Simulation summary

Within PBEsol, Th3As2Se in Immm is found to have an atomic volume of 25.9 A^3/atom.
Within r2SCAN, Ni26Pt6Ge30BSb in Pm is found to have a crystal density of 9.35 g/cc, a formation energy ΔE_cp relative to the most competing phases of 36 meV/atom, a cohesion energy of 4.65 eV atom⁻¹ and a DOS(E_F) of 0.28 per eV per atom.
La2TeO6 in P1 was studied in derived from HSE06, and from the study of self-trapping (r2SCAN, with the carrier's self-interaction removed), with any spin-orbit correction, where its calculated energy gap, corrected for any spin-orbit coupling, minus the depth of the self-trapped electron state below the CBM equals 2.07 eV.
Within r2SCAN+rVV10, BaLa2Pt2Ga3 in R-3m is found to have a magnetization M of 0.00 Bohr magnetons per atom.
Within r2SCAN, YNi4Zn in P-6m2 is found to have a ΔE_f of -0.33 eV atom⁻¹.
SnGe9 in P2_1 was studied in r2SCAN, where its ΔE_f equals 0.03 eV atom⁻¹.
Within r2SCAN, the (100) facet of BiRhS in P2_13 is found to have an ionisation energy of 4.63 eV.
Within r2SCAN, GeTa4Mo4Se15 in Cm is found to have a calculated band gap of 0.00 eV.
In2Sn7Te10 in P4/mmm was studied in r2SCAN+rVV10, where its ΔE_f equals -0.25 eV atom⁻¹.
Within r2SCAN, Sc5SiN5 in P4/mmm is found to have an atomic volume of 11.6 A^3/atom.
Within r2SCAN, Zr6Ge2Si9P in P-1 is found to have a crystal density of 5.25 g/cc, a formation energy ΔE_cp relative to the most competing phases of 57 meV/atom, a cohesion energy of 5.51 eV atom⁻¹ and a DOS(E_F) of 0.20 per eV per atom.
Within HSEsol, MgB2Se4 in I-4 is found to have a magnetization M of 0.00 Bohr magnetons per atom.
Within r2SCANh, InNbO4 in P2/c is found to have a ΔE_f of -2.52 eV atom⁻¹.
Cu2CdGeS4 in I-42m was studied in r2SCAN, where its crystal density equals 4.62 g/cc, its formation energy ΔE_cp relative to the most competing phases equals -5 meV/atom and its cohesion energy equals 3.59 eV atom⁻¹. In experiments on Cu2CdGeS4 (wurtz-stannite, Pmn21), the density is 4.595 g/cm³ (300 K, X-ray).
Within r2SCAN+rVV10, the (011) facet of orthorhombic AgInS2 is found to have a surface energy per unit area of 0.57 J/m².
cubic CoO in Fm-3m (ion: O, by: vacancy, directions: 1) was studied in HSE06 (on a learned potential's structures, which DFT didn't relax again where its forces were small, with any size correction from that potential's own relaxations, and in HSE06's lattice) (remark: here with no correction for the supercell's size), where its HSE06 hybrid-functional diffusion barrier of oxygen vacancies along the easiest route equals 1.63 eV.